With hybrid DFT (HSE06), we obtain for interstitial O near the interfaces of Hf0.5Zr0.5O2 over SiO2 on Si(001) (in a-SiO2 at a distance of 0.9 Å from interface 1, where the upper Si(001) surface meets SiO2, attached to 2 Si when q = +1 and 2 Si when q = -2) (remark: one site in one model; a metastable level; its rebonding leaves an atom further out short of a bond; the defect moves or rebonds away from this site; not converged with the cell's size; this method missed its lab check) an E(+1/0) − E_V, with E_V of Si of 0.05 eV, an E_CBM(Si) − ε(+1/0) of 1.07 eV, a Fermi level above the amorphous SiO2 VBM at which charge states +1 and 0 have equal formation energy of 3.95 eV, a trap level (+1/0) below E_C of a-SiO2 of 3.52 eV, a Fermi level above the amorphous Hf0.5Zr0.5O2 VBM at which charge states +1 and 0 have equal formation energy of 3.16 eV and a trap level (+1/0) below E_C of a-Hf0.5Zr0.5O2 of 2.15 eV.